ordered In0.25Ga0.75As (Pmm2, No. 25), +1% biaxial strain in the (010) plane by r2SCAN => E_strained − E_unstrained 2.166 meV atom⁻¹, average of the two in-plane principal stresses (tension taken as positive) 1.421 GPa
InSiO3 (P-31m, No. 162) by PBEsol+D3(BJ) => enthalpy of formation -2.04 eV per atom
LiScO2 (I-42d, No. 122) by r2SCAN+D3(BJ) => frequency of the lowest Γ-point optical mode (negative values denote imaginary frequencies) 206.3 cm-1, ⟨ε_∞⟩ 3.370, n_∞ (orientational average) 1.836, birefringence Δn (n_e − n_o) 0.084
Ba3Lu2O7 (I4/mmm, No. 139) by r2SCAN+D3(BJ)-ATM => near-Fermi-level density of states (DOS, window half-width ≈ 0.4 eV) 0.849 states/eV per atom